Mn6Co5Pt (Immm), neutral Co vacancy (site 2 of 3), 24-atom cell, from the pure elements
functional: PET-OMat-S (machine-learned potential)
formation energy: 1.63 eV

MnTa₃ (No. 223), neutral Ta_Mn, 32-atom cell, Mn-rich
functional: DFT (PBEsol)
formation energy: 0.76 eV

GeO₆SiSn (No. 149), neutral V_O, 27-atom cell, from the pure elements
functional: MACE-MPA-0+D3(BJ) (machine-learned potential)
formation energy: 5.01 eV

Pd4GeSe8 (I-4m2), neutral Ge-on-Se antisite (3-fold site), 26-atom cell, from the pure elements
functional: DFT (PBEsol)
formation energy: 0.09 eV

HfGe2Si3N8 (C2/m), neutral N vacancy (next to 2 Ge and 2 Si), 56-atom cell, from the pure elements
functional: DFT (PBEsol)
formation energy: 3.26 eV

Co₃Fe₅ (No. 123), neutral Fe_Co (site 2 of 2), 32-atom cell, Fe-rich
functional: BEEF-vdW
remark: doubtful: it includes the strain energy of another functional's geometry
formation energy: -0.10 eV

Mg2Zn3S4Se (Cm), neutral S vacancy (site 2 of 4), 30-atom cell, from the pure elements
functional: DFT (LDA)
remark: doubtful: it includes the strain energy of another functional's geometry
formation energy: 4.33 eV

InN₆Sc₂Y₃ (No. 10), neutral Sc_Y (site 1 of 2), 24-atom cell, from the pure elements
functional: BEEF-vdW
formation energy: -0.27 eV